Calculated properties

When BiCd<sub>4</sub>P<sub>2</sub>Rb in #166 is calculated with PBEsol (remark: without LO-TO splitting), the highest optical phonon frequency at Γ is 261 1/cm.
We ran PET-OMAD-S (machine-learned potential) on Pb2SnSiAs4 in I-4 (remark: without LO-TO splitting) and found that its highest optical phonon frequency at Γ is 377 1/cm.